{"compound": "vaterite-type BO3Y", "space_group": "#15", "method": "r2SCAN meta-GGA", "Y 4d orbital occupancy per atom": 1.1, "centroid of the occupied Y 4d PDOS (E_VBM = 0) [eV]": -2.57, "B 2p orbital occupancy per atom": 1.0, "centroid of the occupied B 2p PDOS (E_VBM = 0) [eV]": -5.01, "O 2p orbital occupancy per atom": 4.9, "centroid of the occupied O 2p PDOS (E_VBM = 0) [eV]": -2.39}
{"compound": "Cu2Sc3Zr", "space_group": "#123", "method": "r2SCAN meta-GGA", "Sc 3d orbital occupancy per atom": 1.9, "normalized first moment of the occupied Sc 3d projected density of states about E_F [eV]": -1.56, "Zr 4d orbital occupancy per atom": 3.3, "normalized first moment of the occupied Zr 4d projected density of states about E_F [eV]": -1.00, "Cu 3d orbital occupancy per atom": 9.7, "normalized first moment of the occupied Cu 3d projected density of states about E_F [eV]": -3.36}
{"compound": "CuLa2Pt3Sn4", "space_group": "#115", "method": "r2SCAN meta-GGA", "La 5d orbital occupancy per atom": 2.1, "normalized first moment of the occupied La 5d projected density of states about E_F [eV]": -2.35, "La 4f orbital occupancy per atom": 0.2, "normalized first moment of the occupied La 4f projected density of states about E_F [eV]": -1.74, "Pt 5d orbital occupancy per atom": 9.0, "normalized first moment of the occupied Pt 5d projected density of states about E_F [eV]": -3.62}
{"compound": "CuF9K3Zn2", "space_group": "#12", "method": "r²SCAN+U", "F 2p orbital occupancy per atom": 5.8, "centroid of the occupied F 2p PDOS (E_VBM = 0) [eV]": -3.15}
{"compound": "O8SnTi3", "space_group": "#3", "method": "r2SCAN meta-GGA", "Ti 3d orbital occupancy per atom": 1.9, "centroid of the occupied Ti 3d PDOS (E_VBM = 0) [eV]": -3.08, "Sn 5s orbital occupancy per atom": 0.6, "centroid of the occupied Sn 5s PDOS (E_VBM = 0) [eV]": -6.39, "Sn 5p orbital occupancy per atom": 0.8, "centroid of the occupied Sn 5p PDOS (E_VBM = 0) [eV]": -4.04}
{"compound": "CoGe3Y2", "space_group": "#25", "method": "r2SCAN meta-GGA", "Ge 4p orbital occupancy per atom": 3.0, "normalized first moment of the occupied Ge 4p projected density of states about E_F [eV]": -3.37}
{"compound": "Au2Pd8Sn", "space_group": "#12", "method": "r2SCAN meta-GGA", "Sn 5p orbital occupancy per atom": 2.4, "normalized first moment of the occupied Sn 5p projected density of states about E_F [eV]": -4.20}
{"compound": "Ca2Pd4P3", "space_group": "I-4m2", "method": "r2SCAN meta-GGA", "Pd 4d orbital occupancy per atom": 9.3, "normalized first moment of the occupied Pd 4d projected density of states about E_F [eV]": -3.42, "P 3p orbital occupancy per atom": 4.0, "normalized first moment of the occupied P 3p projected density of states about E_F [eV]": -3.83}
{"compound": "CoGaLa", "space_group": "#62", "method": "r2SCAN meta-GGA", "La 5d orbital occupancy per atom": 2.5, "normalized first moment of the occupied La 5d projected density of states about E_F [eV]": -2.07, "La 4f orbital occupancy per atom": 0.2, "normalized first moment of the occupied La 4f projected density of states about E_F [eV]": -1.32, "Co 3d orbital occupancy per atom": 7.8, "normalized first moment of the occupied Co 3d projected density of states about E_F [eV]": -1.91}
{"compound": "C24H18CuN2O8", "space_group": "#2", "method": "r²SCAN+rVV10", "C 2p orbital occupancy per atom": 2.6, "centroid of the occupied C 2p PDOS (E_VBM = 0) [eV]": -5.66, "O 2p orbital occupancy per atom": 4.7, "centroid of the occupied O 2p PDOS (E_VBM = 0) [eV]": -4.72}
{"compound": "Ag4MgZn5", "space_group": "#123", "method": "r2SCAN meta-GGA", "Ag 4d orbital occupancy per atom": 9.9, "normalized first moment of the occupied Ag 4d projected density of states about E_F [eV]": -5.44, "Zn 3d orbital occupancy per atom": 10, "normalized first moment of the occupied Zn 3d projected density of states about E_F [eV]": -7.85}
{"compound": "CrMn2NZn", "space_group": "#123", "method": "r2SCAN meta-GGA", "N 2p orbital occupancy per atom": 4.3, "normalized first moment of the occupied N 2p projected density of states about E_F [eV]": -6.25}
{"compound": "β-BW", "method": "r2SCAN meta-GGA", "W 5d orbital occupancy per atom": 4.9, "normalized first moment of the occupied W 5d projected density of states about E_F [eV]": -4.35, "B 2p orbital occupancy per atom": 2.5, "normalized first moment of the occupied B 2p projected density of states about E_F [eV]": -6.23}
{"compound": "C10H10N2O4", "space_group": "#14", "method": "r²SCAN+rVV10", "C 2p orbital occupancy per atom": 2.5, "centroid of the occupied C 2p PDOS (E_VBM = 0) [eV]": -3.99, "H 1s orbital occupancy per atom": 0.7, "centroid of the occupied H 1s PDOS (E_VBM = 0) [eV]": -3.62, "O 2p orbital occupancy per atom": 4.4, "centroid of the occupied O 2p PDOS (E_VBM = 0) [eV]": -3.03}
{"compound": "C6H18O6P3RuS6", "space_group": "#15", "method": "r²SCAN+rVV10", "P 3p orbital occupancy per atom": 1.3, "centroid of the occupied P 3p PDOS (E_VBM = 0) [eV]": -6.42, "O 2p orbital occupancy per atom": 4.3, "centroid of the occupied O 2p PDOS (E_VBM = 0) [eV]": -5.73, "S 3p orbital occupancy per atom": 4.5, "centroid of the occupied S 3p PDOS (E_VBM = 0) [eV]": -3.07}
{"compound": "Ba6Rh2Cu", "space_group": "C2/m", "method": "r²SCAN+rVV10", "Ba 5p orbital occupancy per atom": 6.0, "normalized first moment of the occupied Ba 5p projected density of states about E_F [eV]": -13.93, "Rh 4d orbital occupancy per atom": 9.1, "normalized first moment of the occupied Rh 4d projected density of states about E_F [eV]": -1.69, "Cu 3d orbital occupancy per atom": 9.9, "normalized first moment of the occupied Cu 3d projected density of states about E_F [eV]": -2.98}